Calculations on CH3CH* + O* → CH3C* + OH* on Rh(211) with rev-vdW-DF2 (remark: this method missed its lab check) yield an activation barrier with respect to the separately adsorbed reactants of 1.20 eV.
With rev-vdW-DF2, we obtain for the reaction Ti(N(CH3)2)3(Cp)* + H* → Ti(N(CH3)2)2(Cp)* + HN(CH3)2* on Al-terminated Al3Ti(110) (remark: this method missed its lab check; a lower path, on which other bonds change too, may exist; only an estimate, as no saddle converged) an activation barrier with respect to the separately adsorbed reactants of 1.33 eV.
With optB88-vdW//rev-vdW-DF2, we obtain for adsorbed WOCl4 + adsorbed H → adsorbed WOCl3 + adsorbed HCl on Si-terminated tetragonal WSi2(112) (remark: the same calculation in rev-vdW-DF2 missed its lab check; the saddle is only one stage's, and another may be higher; a lower path, on which other bonds change too, may exist; the barrier may be far too high, as the path may not begin at the reactant's lowest pose; DFT didn't follow the whole path) an activation barrier with respect to the separately adsorbed reactants of 2.01 eV.
With optB88-vdW//rev-vdW-DF2, we obtain for the reaction MoHCp(CO)3* + O* → MoHCp(CO)2* + CO2* on Mo(110) (remark: the same calculation in rev-vdW-DF2 missed its lab check; only an estimate, as no saddle converged) an activation barrier with respect to the separately adsorbed reactants of 1.72 eV.
Calculations on the reaction WH2Cp2* + H* → WHCp2* + H2* on W(110) with optB88-vdW//rev-vdW-DF2 (remark: the same calculation in rev-vdW-DF2 missed its lab check; the barrier may be far too high, as the path may not begin at the reactant's lowest pose) yield an activation barrier with respect to the separately adsorbed reactants of 5.40 eV.
Calculations on the reaction C2H5* + O* → CH3CH* + OH* on Ru(0001) with optB88-vdW//rev-vdW-DF2 (remark: the same calculation in rev-vdW-DF2 missed its lab check) yield an activation barrier with respect to the separately adsorbed reactants of 1.43 eV.
With r²SCAN+rVV10//rev-vdW-DF2, we obtain for the reaction NH2* + O* → NH* + OH* on Co(0001) (remark: the same calculation in rev-vdW-DF2 missed its lab check) an activation barrier with respect to the separately adsorbed reactants of 0.69 eV.
With r²SCAN+rVV10//rev-vdW-DF2, we obtain for the reaction Ir(cod)(Cp)* + O* → Ir(Cp)* + cyclo[CH(O)CH2CH2CHCHCH2CH2CH]* on Ir(111) (cod: 1,5-cyclooctadiene) (remark: the same calculation in rev-vdW-DF2 missed its lab check; the path may rise further; only an estimate, as no saddle converged) an activation barrier with respect to the separately adsorbed reactants of 0.18 eV.
With optB88-vdW//rev-vdW-DF2, we obtain for the reaction MoBr2* + H* → MoBr* + HBr* on Si-terminated tetragonal MoSi2(112) (remark: the same calculation in rev-vdW-DF2 missed its lab check) an activation barrier with respect to the separately adsorbed reactants of 1.89 eV.
Calculations on the reaction Ni(acac)* + H* → Ni* + Hacac* on Ni/Si-terminated NiSi(111) (Hacac: acetylacetone (enol), acac: acetylacetonate) with rev-vdW-DF2 (remark: this method missed its lab check; the barrier may be far too high, as the path may not begin at the reactant's lowest pose) yield an activation barrier with respect to the separately adsorbed reactants of 1.63 eV.
With rev-vdW-DF2, we obtain for the reaction MoF* + H* → Mo* + HF* on Si-terminated Mo5Si3(110) (remark: this method missed its lab check; the saddle is only one stage's, and another may be higher; DFT didn't follow the whole path; the saddle is mainly another motion than the bond's breaking) an activation barrier with respect to the separately adsorbed reactants of 2.34 eV.
With optB88-vdW//rev-vdW-DF2, we obtain for the reaction between surface-bound TaF5 and one hydrogen adatom to give TaF4 and HF, both adsorbed, on the N-terminated (10-11) face of epsilon-phase TaN (remark: the same calculation in rev-vdW-DF2 missed its lab check; a lower path, on which other bonds change too, may exist; only an estimate, as no saddle converged; a reactant or product has no intact minimum) an activation barrier with respect to the separately adsorbed reactants of 3.04 eV.
With RPBE//rev-vdW-DF2, we obtain for the reaction Ti(N(CH3)2)2(CH3)Cl* + H* → Ti(N(CH3)2)2Cl* + CH4* on Al-terminated γ-TiAl(110) an activation barrier with respect to the separately adsorbed reactants of 1.15 eV.
Calculations on the surface reaction MoO(NH2)(OH)(ads) + H(ads) → MoO(NH2)(ads) + H2O(ads) on Mo/N-terminated β-Mo2N(001) with rev-vdW-DF2 (remark: this method missed its lab check; the saddle is only one stage's, and another may be higher; a much lower path may exist; DFT didn't follow the whole path) yield an activation barrier with respect to the separately adsorbed reactants of 1.72 eV.
With rev-vdW-DF2, we obtain for the reaction H2* + Cl* → HCl* + H* on Si-terminated C49-TiSi2(021) (axes a < c < b) (remark: this method missed its lab check) an activation barrier with respect to the separately adsorbed reactants of 1.40 eV.
Calculations on CCCH2O* + O* → CCCHO* + OH* on Cu(111) with rev-vdW-DF2 (remark: this method missed its lab check) yield an activation barrier with respect to the separately adsorbed reactants of 0.77 eV.